Computed values

- gas-phase ion-pair formation e⁻ + Ta(NtBu)(NH2)2 → Ta(NtBu)(NH2)⁺ + NH2⁻ + e⁻: r2SCAN-D4//ωB97X-D3(BJ) (remark: not checked against measurements) thermochemical onset at 0 K 10.12 eV
- amorphous TaN with one Ta atom replaced by Si, average over sites: PBEsol on r2SCAN geometries (remark: not checked against measurements; a learned potential made the glass) E_sub (vs. bulk Si and bulk Ta) 1.81 eV
- fluorinated wurtzite ZnO(10-10), with 11.9 F per nm², reaction Zn* + F* + H2O(g) → Zn(OH)* + HF(g) at a top Zn atom (originally bonded to 4 F and 1 O), 1.34 nm² cell: r2SCAN+rVV10 (remark: not checked against measurements; the surface is metastable, as it has a lower form) reaction energy for uptake of the ligand 0.01 eV
- step in which adsorbed NH3 and adsorbed O react to give adsorbed NH2 and adsorbed OH on Ir(211): r2SCAN+rVV10//rev-vdW-DF2 (remark: not checked against measurements) reaction energy for separately adsorbed reactants and products -0.39 eV